Calculations on the reaction O-H* + Ru(PhEt)(Et-chd) → O-Ru(PhEt)(Et-chd·H)* (Ru(PhEt)(Et-chd) = (1-ethyl-1,4-cyclohexadiene)(ethylbenzene)ruthenium) at a full inhibitor layer of bis(dimethylamino)dimethylsilane (bound by SiMe2(NMe2)2 + H* → SiC4H12N* + C2H7N; 2.1 per nm²) on amorphous SiO2 with 4.1 OH/nm² (1.45 nm² cell) with rev-vdW-DF2//r²SCAN+rVV10 (remark: not checked against measurements; a structure isn't fully relaxed; from a constrained structure, not a true saddle; includes a rearrangement of the surface; one patch of a glass that a learned potential made; the slab has a lower form) yield a transition-state energy (relative to the separated reactants) of 3.31 eV, an activation barrier (from the adsorbed state) of 4.10 eV and a shift of the transition-state energy by the inhibitor (inhibited less uninhibited surface, each at its best site) of 3.95 eV.